gas-phase reaction Re(SiH3)(CO)5 → Re(CO)5 + SiH3 by a collision-limit estimate on ωB97M(2)//PBE0-D3(BJ) (remark: not checked against measurements) → log10 of an upper bound on the high-pressure rate constant in s⁻¹ (200 °C) -14.6, log10 of an upper bound on the high-pressure rate constant in s⁻¹ (300 °C) -8.8, log10 of an upper bound on the high-pressure rate constant in s⁻¹ (400 °C) -4.7
gas-phase reaction SnH3F → SnH2F + H by a collision-limit estimate on CCSD(T)//PBE0-D3(BJ) (remark: not checked against measurements) → log10 of an upper bound on the high-pressure rate constant in s⁻¹ (200 °C) -18.0, log10 of an upper bound on the high-pressure rate constant in s⁻¹ (300 °C) -11.8, log10 of an upper bound on the high-pressure rate constant in s⁻¹ (400 °C) -7.5
the gas-phase reaction FeI2 → FeI + I by a collision-limit estimate on ωB97M-V//PBE0-D3(BJ) (remark: not checked against measurements; unsure, as CCSD(T) disagrees; a ground state's spin is unsure) → log10 of an upper bound on the high-pressure rate constant in s⁻¹ (200 °C) -17.0, log10 of an upper bound on the high-pressure rate constant in s⁻¹ (300 °C) -11.2, log10 of an upper bound on the high-pressure rate constant in s⁻¹ (400 °C) -7.1
the gas-phase reaction Co(CO)2(NO)(thf) → Co(CO)2(NO) + THF, thf: tetrahydrofuran by a collision-limit estimate on PBE0-D3(BJ) (remark: not checked against measurements) → log10 of an upper bound on the high-pressure rate constant in s⁻¹ (200 °C) 10.8, log10 of an upper bound on the high-pressure rate constant in s⁻¹ (300 °C) 12.2, log10 of an upper bound on the high-pressure rate constant in s⁻¹ (400 °C) 13.1
gas-phase reaction Ir(thd)(cod) → Ir(thd) + cod, cod: 1,5-cyclooctadiene, thd: 2,2,6,6-tetramethyl-3,5-heptanedionato by a collision-limit estimate on ωB97M-V//PBE0-D3(BJ) (remark: not checked against measurements) → log10 of an upper bound on the high-pressure rate constant in s⁻¹ (200 °C) -32.0, log10 of an upper bound on the high-pressure rate constant in s⁻¹ (300 °C) -22.7, log10 of an upper bound on the high-pressure rate constant in s⁻¹ (400 °C) -16.2
gas-phase reaction AlMe2(OSiH3) → AlMe(OSiH3) + Me by a collision-limit estimate on PBE0-D3(BJ) (remark: not checked against measurements) → log10 of an upper bound on the high-pressure rate constant in s⁻¹ (200 °C) -19.8, log10 of an upper bound on the high-pressure rate constant in s⁻¹ (300 °C) -13.4, log10 of an upper bound on the high-pressure rate constant in s⁻¹ (400 °C) -8.9
gas-phase reaction SnH2Me2 → SnH2Me + Me by a collision-limit estimate on ωB97M-V//PBE0-D3(BJ) (remark: not checked against measurements) → log10 of an upper bound on the high-pressure rate constant in s⁻¹ (200 °C) -13.6, log10 of an upper bound on the high-pressure rate constant in s⁻¹ (300 °C) -8.0, log10 of an upper bound on the high-pressure rate constant in s⁻¹ (400 °C) -4.1
gas-phase reaction ScCp2(OSiMe3) → ScCp2 + OSiMe3 by a collision-limit estimate on r2SCAN-D4//PBE0-D3(BJ) (remark: not checked against measurements) → log10 of an upper bound on the high-pressure rate constant in s⁻¹ (200 °C) -35.4, log10 of an upper bound on the high-pressure rate constant in s⁻¹ (300 °C) -25.8, log10 of an upper bound on the high-pressure rate constant in s⁻¹ (400 °C) -19.0
gas-phase reaction AsH2Br → AsH2 + Br by a collision-limit estimate on PBE0-D3(BJ) (remark: not checked against measurements) → log10 of an upper bound on the high-pressure rate constant in s⁻¹ (200 °C) -12.4, log10 of an upper bound on the high-pressure rate constant in s⁻¹ (300 °C) -7.5, log10 of an upper bound on the high-pressure rate constant in s⁻¹ (400 °C) -4.0
the gas-phase reaction MgCpCl → MgCp + Cl by a collision-limit estimate on ωB97M(2)//PBE0-D3(BJ) (remark: not checked against measurements) → log10 of an upper bound on the high-pressure rate constant in s⁻¹ (200 °C) -34.3, log10 of an upper bound on the high-pressure rate constant in s⁻¹ (300 °C) -25.4, log10 of an upper bound on the high-pressure rate constant in s⁻¹ (400 °C) -19.2
the gas-phase reaction AlMe2(NHEt) → AlMe2 + NHEt by a collision-limit estimate on CCSD(T)//PBE0-D3(BJ) (remark: not checked against measurements) → log10 of an upper bound on the high-pressure rate constant in s⁻¹ (200 °C) -28.5, log10 of an upper bound on the high-pressure rate constant in s⁻¹ (300 °C) -20.2, log10 of an upper bound on the high-pressure rate constant in s⁻¹ (400 °C) -14.4
gas-phase reaction Rh(hfac)(C2H4)2 → Rh(C2H4)2 + hfac, hfac: hexafluoroacetylacetonato by a collision-limit estimate on r2SCAN-D4//PBE0-D3(BJ) (remark: not checked against measurements) → log10 of an upper bound on the high-pressure rate constant in s⁻¹ (200 °C) -23.7, log10 of an upper bound on the high-pressure rate constant in s⁻¹ (300 °C) -15.8, log10 of an upper bound on the high-pressure rate constant in s⁻¹ (400 °C) -10.2
the gas-phase reaction Cu(EtCp)2 → Cu(EtCp) + EtCp by a collision-limit estimate on r2SCAN-D4//PBE0-D3(BJ) (remark: not checked against measurements; the functionals disagree widely) → log10 of an upper bound on the high-pressure rate constant in s⁻¹ (200 °C) -7.5, log10 of an upper bound on the high-pressure rate constant in s⁻¹ (300 °C) -2.7, log10 of an upper bound on the high-pressure rate constant in s⁻¹ (400 °C) 0.8
gas-phase reaction MoF5(OMe) → MoF5 + OMe by a collision-limit estimate on PBE0-D3(BJ) (remark: not checked against measurements) → log10 of an upper bound on the high-pressure rate constant in s⁻¹ (200 °C) -8.1, log10 of an upper bound on the high-pressure rate constant in s⁻¹ (300 °C) -3.4, log10 of an upper bound on the high-pressure rate constant in s⁻¹ (400 °C) 0.0
the gas-phase reaction Ta(SiH3)F4 → TaF4 + SiH3 by a collision-limit estimate on r2SCAN-D4//PBE0-D3(BJ) (remark: not checked against measurements) → log10 of an upper bound on the high-pressure rate constant in s⁻¹ (200 °C) -5.3, log10 of an upper bound on the high-pressure rate constant in s⁻¹ (300 °C) -1.2, log10 of an upper bound on the high-pressure rate constant in s⁻¹ (400 °C) 1.7
gas-phase reaction BiH2(iPr) → BiH2 + iPr by a collision-limit estimate on r2SCAN-D4//PBE0-D3(BJ) (remark: not checked against measurements) → log10 of an upper bound on the high-pressure rate constant in s⁻¹ (200 °C) 1.7, log10 of an upper bound on the high-pressure rate constant in s⁻¹ (300 °C) 4.6, log10 of an upper bound on the high-pressure rate constant in s⁻¹ (400 °C) 6.7
the gas-phase reaction Ca(allyl)2 → Ca(allyl) + allyl by a collision-limit estimate on CCSD(T)//PBE0-D3(BJ) (remark: not checked against measurements; the program warned about an electronic state) → log10 of an upper bound on the high-pressure rate constant in s⁻¹ (200 °C) -8.6, log10 of an upper bound on the high-pressure rate constant in s⁻¹ (300 °C) -3.8, log10 of an upper bound on the high-pressure rate constant in s⁻¹ (400 °C) -0.4
gas-phase reaction SnFCl3 → SnCl3 + F by a collision-limit estimate on CCSD(T)//PBE0-D3(BJ) (remark: not checked against measurements) → log10 of an upper bound on the high-pressure rate constant in s⁻¹ (200 °C) -32.6, log10 of an upper bound on the high-pressure rate constant in s⁻¹ (300 °C) -23.9, log10 of an upper bound on the high-pressure rate constant in s⁻¹ (400 °C) -17.8
gas-phase reaction SnCl3(NHMe) → SnCl3 + NHMe by a collision-limit estimate on r2SCAN-D4//PBE0-D3(BJ) (remark: not checked against measurements) → log10 of an upper bound on the high-pressure rate constant in s⁻¹ (200 °C) -7.7, log10 of an upper bound on the high-pressure rate constant in s⁻¹ (300 °C) -3.1, log10 of an upper bound on the high-pressure rate constant in s⁻¹ (400 °C) 0.2
the gas-phase reaction Si(NMe2)3(OAc) → Si(NMe2)3 + OAc by a collision-limit estimate on ωB97M(2)//PBE0-D3(BJ) (remark: not checked against measurements) → log10 of an upper bound on the high-pressure rate constant in s⁻¹ (200 °C) -37.2, log10 of an upper bound on the high-pressure rate constant in s⁻¹ (300 °C) -27.1, log10 of an upper bound on the high-pressure rate constant in s⁻¹ (400 °C) -20.0
the gas-phase reaction [Bi(OEt)3]2 → 2 Bi(OEt)3 by a collision-limit estimate on r2SCAN-D4//PBE0-D3(BJ) (remark: not checked against measurements; at the collision or kT/h limit) → log10 of an upper bound on the high-pressure rate constant in s⁻¹ (300 °C) 13.1
gas-phase reaction Si(NMe2)3(OMe) → Si(NMe2)3 + OMe by a collision-limit estimate on CCSD(T)//PBE0-D3(BJ) (remark: not checked against measurements) → log10 of an upper bound on the high-pressure rate constant in s⁻¹ (200 °C) -36.6, log10 of an upper bound on the high-pressure rate constant in s⁻¹ (300 °C) -26.8, log10 of an upper bound on the high-pressure rate constant in s⁻¹ (400 °C) -19.9
gas-phase reaction Bi(OiPr)3 → Bi(OiPr)2 + OiPr by a collision-limit estimate on PBE0-D3(BJ) (remark: not checked against measurements) → log10 of an upper bound on the high-pressure rate constant in s⁻¹ (200 °C) -8.7, log10 of an upper bound on the high-pressure rate constant in s⁻¹ (300 °C) -3.5, log10 of an upper bound on the high-pressure rate constant in s⁻¹ (400 °C) 0.1
the gas-phase reaction GaCpMe2 → GaCpMe + Me by a collision-limit estimate on ωB97M(2)//PBE0-D3(BJ) (remark: not checked against measurements) → log10 of an upper bound on the high-pressure rate constant in s⁻¹ (200 °C) -15.7, log10 of an upper bound on the high-pressure rate constant in s⁻¹ (300 °C) -9.8, log10 of an upper bound on the high-pressure rate constant in s⁻¹ (400 °C) -5.6